Computed values

Cd1 Ga1 Ge1 In1 N4 (I-4), -1% uniaxial strain along [100] by DFT-PBEsol => calculated lowest direct bandgap 0.616 eV
Co1 Ge1 Ti1 (P-62m) by DFT-r2SCAN => reflectivity at 589 nm 56.37 %, refractive index at 589 nm 3.424, refractive index at 193 nm 1.865, extinction coefficient at 193 nm 2.006